Computed values

Interstitial H in 4H-SiC in P63mc (4H polytype, charge 0, spin 1/2, about C3v symmetry, nucleus: Si with 4 C at 1.88 to 1.89 Å, 3.95 Å from the atom with the most spin, mean of 3 alike) was studied in r2SCAN on HSE06 geometries (remark: this charge is never the stable one; the isotropic part lacks core polarization), where its isotropic hyperfine interaction with the ²⁹Si nucleus equals -32.1 MHz and its anisotropic part b of the silicon-29 hyperfine interaction (where A∥ = a + 2b) equals -3.51 MHz.
The S–Cl complex (S$_{Si}$–Cl$_{i}$) in diamond cubic silicon (charge 0, spin 1/2, about Cs symmetry, nucleus: Si with 1 Cl at 2.09 Å and 3 Si at 2.32 to 2.34 Å, 4.77 Å from the atom with the most spin) was studied in DD-PBE0 on HSE06 geometries (remark: the isotropic part lacks core polarization), where its isotropic hyperfine interaction with the ²⁹Si nucleus equals -12.2 MHz and its anisotropic part b of the silicon-29 hyperfine interaction (where A∥ = a + 2b) equals -6.45 MHz.
Within r2SCAN on HSE06 geometries, the C–O complex (C$_{Si}$–O$_{i}$) in α-quartz silicon dioxide (charge +1, spin 1/2, about C1 symmetry, nucleus: Si with 4 O at 1.60 to 1.61 Å, 3.51 Å from the atom with the most spin) (remark: the isotropic part lacks core polarization) is found to have an isotropic hyperfine interaction with the ²⁹Si nucleus of 0.40 MHz and an anisotropic part b of the silicon-29 hyperfine interaction (where A∥ = a + 2b) of -0.33 MHz.
Within DD-PBE0 on HSE06 geometries, interstitial O in β-Si3N4 in P63/m (charge -1, spin 1/2, about Cs symmetry, nucleus: Si with 1 O at 1.76 Å and 4 N at 1.77 to 1.92 Å, 1.76 Å from the atom with the most spin) (remark: this charge is never the stable one; the isotropic part lacks core polarization) is found to have an isotropic hyperfine interaction with the ²⁹Si nucleus of 28.5 MHz and an anisotropic part b of the silicon-29 hyperfine interaction (where A∥ = a + 2b) of -0.52 MHz.